Calculated properties

| formula | case | functional | remark | Ru 3d5/2 binding energy (referenced to the Fermi level, calibrated to one measured line) [eV] |
|---|---|---|---|---|
| clean (110)-oriented RuAl surface | surface Ru atom (bonded to 6 Al and 4 Ru, and to N of the adsorbate; 0.1 Å above the adsorbate-free surface's top heavy atom) beside intact adsorbed NH3, adsorbed at an areal density of 1.00/nm² | PBEsol ΔSCF on r2SCAN+rVV10 geometries | its lab check passed, but had no case like this; its calibration, in a metal, may not carry over | 278.90 |